DFT results

A phosphorus-on-gallium antisite defect (PGa) in zinc-blende GaP (charge +1, spin 1/2, about C3v symmetry, nucleus: Ga with 4 P at 2.36 to 2.37 Å, 9.86 Å from the atom with the most spin, mean of 3 alike) was studied in r²SCAN on HSE06 geometries, where its net spin on the atom (in its Voronoi cell) equals 0.004 electrons.
the decomposition of CH3CH(CH3)OH* to CH3CH(CH3)O* + H* over Mo(110) in the presence of coadsorbed cyclopentadienyl (Cp) at 2.3 nm⁻² (slab area 1.75 × 10⁻¹⁴ cm² per cell) was studied in harmonic transition-state theory on optB88-vdW//rev-vdW-DF2 (remark: the same calculation in rev-vdW-DF2 missed its lab check on clean surfaces' barriers; may be too fast, as any rise to the separated fragments isn't counted), where its log10 of the forward rate constant in s⁻¹ (200 °C) equals 12.0, its log10 of the forward rate constant in s⁻¹ (300 °C) equals 12.1 and its log10 of the forward rate constant in s⁻¹ (400 °C) equals 12.3.
Within PW6B95-D3(BJ)//ωB97X-D3(BJ), the gas-phase abstraction SiCl(CH3)3 + CF3 → SiCl(CH2)(CH3)2 + CHF3 (remark: the same calculation in ωB97M-V missed its lab check on activation energies) is found to have an activation enthalpy at 298 K (from separated reactants, doublet path) of 33.6 kJ/mol.
Within r²SCAN with semicore states, a Zn atom (bonded to 4 O at 1.94 to 2.00 Å) in a-In-Zn-O (cation ratio In:Zn = 2:1) (pristine structure from quench run 7) (remark: such values missed their lab check; a learned potential made the glass; the sign means little, as η is near 1) is found to have a quadrupole coupling C_Q of ⁶⁷Zn of 16.0 MHz.